Be2Nd2O5 (C2/c) by DFT (r2SCAN) -> heat of formation -3.33 eV/atom
Al6Mn (Cmcm) by DFT (r2SCAN) -> elastic shear modulus 69 GPa, E 165 GPa
CsCdZn3Ga3Al2Te3Se9 (P1), (101) surface by r2SCAN+rVV10 -> surface energy σ 0.55 J/m2
InY7N7 (P4/mmm) by DFT (r2SCAN) -> mass density 5.95 g/cc, E_compound − E_competing phases 24 meV/atom, cohesive energy (E_coh) 6.12 eV/atom, electronic DOS g(EF) 0.05 per eV per atom
TaCu16Y7O32 (P1) by r2SCAN+U (remark: the magnetic order is undecided) -> magnetic moment 0.04 μ_B/atom
W11VO33 (P1) by DFT (r2SCAN) (remark: the magnetic order is undecided) -> magnetic moment 0.01 μ_B/atom
BaLaPd2As2O2 (Pmma), (001) surface, slab: large by RPBE -> RPBE adsorption energy of CO -0.39 eV
Ca2TiO4 (Pbam) by hybrid DFT (HSE06) -> volume per atom 12.1 Å³ per atom